Calculated properties

According to r2SCAN, SrCaSi (P-62m) has a density ρ of 2.84 g/cm3, a decomposition energy ΔE_d (compound minus competing phases) of 41 meV/atom and an energy of cohesion of 3.35 eV atom⁻¹.
According to PBEsol, La3Bi2Te (Immm) has a 300 K nanowire resistivity for a square cross section 8 nm on a side of 44.3 μΩ cm.
At the r2SCAN level, a (131)-oriented surface of ordered Hf2Cd0.5Zn0.5 (Cmmm) shows a γ_surf of 1.80 J m⁻².
At the r2SCAN+rVV10, for the best-conducting or the mean polarisation level, NbSeS (P-3m1) shows a lowest plasmon energy ħω_p (highest-conductivity or averaged polarization) of 0.51 eV.
At the Meep, on r2SCAN with the gap of HSE06 level, Ba4UN4 (C2) shows a wire-grid polarizer extinction ratio at 193 nm of 23.4 dB and a transmission of the wire grid at 193 nm of 28 %.
According to strained cells' stresses (r2SCAN+rVV10), AsSe2 (P21) (temperature: 600, bands: hse06, carriers: holes, doping: 19) has a longitudinal modulus M passed to AMSET of 33 GPa.
According to r2SCAN, NiRhB (C2/m) has a mean atomic volume of 9.9 Å3/atom.
At the r2SCAN level, Ba2Si5N8 (Pmn21) shows a G of 109 GPa and a Young's modulus (Y) of 270 GPa.
According to r2SCAN, the (0001) surface of K2Sn(BO3)2 (R-3m) has an E_vac − E_VBM of 3.76 eV.
According to r2SCAN+U, MgVO3 (Cmcm) has a mean free path at which the normalized cumulative κ_ph reaches 0.5 at 300 K in r²SCAN+U BTE calculations of 60.0 nm, a 4-phonon to total scattering rate ratio τ_4ph⁻¹/τ_tot⁻¹ for heat-carrying modes (phonon BTE, r2SCAN+U, 300 K) of 24.6 % and a ratio of polycrystalline (50 nm grains) to single-crystal lattice thermal conductivity at 300 K in r2SCAN+U of 51.6 %.
At the r2SCAN level, ScHf5N5 (C2/m) shows a G of 143 GPa and a Young's modulus (Y) of 357 GPa.
According to r2SCAN+rVV10, the (110) surface of AgGaSnS4 (I-4) has a γ_surf of 0.69 J m⁻².